| Formula | Space group | Case | Functional | Remark | Result |
|---|---|---|---|---|---|
| Pb2AuI7 | P-1 | - | r2SCAN + spin-orbit coupling | The undoped crystal's own electrons and holes change the coefficient by 10 μV/K or more up to 10¹⁸ per cm³ at 600 K and up to 10¹⁹ at 900 K, and the second set's often at heavier doping and lower temperature too. Those values, of which some even have their sign reversed, hang on the gap, and on giving electrons and holes the same relaxation time. r2SCAN usually makes a gap too narrow. HSE06 gives these bands a gap of 1.29 eV | 600 K thermoelectric power (TEP) without doping -437 μV/K; 900 K thermoelectric power (TEP) without doping -308 μV/K |
| cubic BaCl2 | Fm-3m | electrons | r2SCAN + spin-orbit coupling | - | 600 K Seebeck coefficient when doped to 1e+18 carriers per cubic centimeter -681 μV/K; 600 K Seebeck coefficient when doped to 1e+19 carriers per cubic centimeter -483 μV/K; 600 K Seebeck coefficient when doped to 1e+20 carriers per cubic centimeter -289 μV/K; 600 K Seebeck coefficient when doped to 1e+21 carriers per cubic centimeter -121 μV/K |
| KF | Fm-3m | at 300 K | r2SCAN meta-GGA | - | median free path of the heat carriers 12 nm; median speed of heat-carrying phonons 2.4 km s⁻¹; median phonon scattering time for heat-carrying modes 4.4 ps |
| LiBaBO3 | P21/c, no. 14 | - | r2SCAN meta-GGA | - | wavenumber of the most intense infrared band 1224 1/cm; integrated IR intensity (strongest peak) 1279 km/mol; infrared intensity sum 4019 km/mol; highest polar longitudinal optical phonon frequency 1354 1/cm |
| Ta5Al3C | P63/mcm, no. 193 | - | r2SCAN meta-GGA | - | plasma energy ħω_p along a 2.5 eV; ω_p (E ∥ c) 3.7 eV |
| Sc4OsCl4 | C2/c, no. 15 | T/K = 600 | r2SCAN meta-GGA | - | median free path of the heat carriers 11 nm; median speed of heat-carrying phonons 2.6 km s⁻¹; median phonon scattering time for heat-carrying modes 3.7 ps |
| usovite (Ba2CaMgAl2F14) | - | p-type carriers | HSE06 + spin-orbit coupling | The holes are so heavy that they may hop rather than move in bands, which the calculation assumes | 600 K Seebeck coefficient when doped to 1e+18 carriers per cubic centimeter 815 μV/K; 600 K Seebeck coefficient when doped to 1e+19 carriers per cubic centimeter 616 μV/K; 600 K Seebeck coefficient when doped to 1e+20 carriers per cubic centimeter 418 μV/K; 600 K Seebeck coefficient when doped to 1e+21 carriers per cubic centimeter 218 μV/K |
| T2-MgAl2C2 | - | T/K = 600 | r2SCAN meta-GGA | - | 50% quantile of the κ_L-weighted phonon frequency distribution for a 100 nm grain size 191 1/cm; 90% quantile of the κ_L-weighted phonon frequency distribution for a 100 nm grain size 458 1/cm |
| zinc sulphide (ZnS) | P3m1, no. 156 | - | r2SCAN meta-GGA | - | α_e 0.527; polaron binding energy E_pol (electron) 23 meV; polaron effective mass m*_p (electron) 0.21 m_e; average LO phonon energy 42 meV |
| Mn3Cr3O8 | C2/m, no. 12 | - | r2SCAN+U | - | average frequency weighted by the Mn partial VDOS 232 1/cm; average frequency weighted by the Cr partial VDOS 314 1/cm; average frequency weighted by the O partial VDOS 463 1/cm |
| ordered AlSb0.5P0.5 | P-4m2, no. 115 | p-type carriers | r2SCAN + spin-orbit coupling | The undoped crystal's own electrons and holes change the coefficient by 10 μV/K or more up to 10¹⁸ per cm³ at 900 K, and the second set's often at heavier doping and lower temperature too. Those values hang on the gap, and on giving electrons and holes the same relaxation time. r2SCAN usually makes a gap too narrow. HSE06 gives these bands a gap of 1.05 eV | maximum power factor divided by relaxation time at room temperature with a Seebeck coefficient magnitude of at least 100 μV/K 5.7 ×10¹⁰ W/(m K² s) |
| LaSi3N5 | P212121, no. 19 | - | r2SCAN meta-GGA | - | thermal pressure coefficient along the a axis at room temperature 2.5 MPa/K; ∂P_b/∂T at constant strain at room temperature 1.6 MPa/K; thermal pressure slope ∂P_th/∂T along c at room temperature 2.1 MPa/K |